compound; space group; system; theory; remark; enthalpy of formation [eV atom⁻¹]
potassium hexafluorohafnate; C2/c, no. 15; -; DFT (PBEsol); -; -3.43
Sb2TaNbS8; -; two-dimensional structure; DFT (PBEsol); doubtful: it includes the strain energy of another functional's geometry; -0.62
In3GaAl2N6; Cm, no. 8; -; DFT-LDA; doubtful: it includes the strain energy of another functional's geometry; -0.72
VSe2; P-3m1; sheet, 1 layer; PET-OMat-S (machine-learned potential); "not the ground state; doubtful: it includes the strain energy of another functional's geometry"; -0.70
PtTe; R-3m, no. 166; -; r2SCAN meta-GGA; doubtful: it includes the strain energy of another functional's geometry; -0.39
Mo2Te3S; Cm, no. 8; -; DFT-LDA; doubtful: it includes the strain energy of another functional's geometry; -0.40
LiGaTaS4; Imma; -; DFT (PBEsol); -; -0.95
Ba2PtH6; Cmce, no. 64; -; DFT (PBEsol); -; -0.60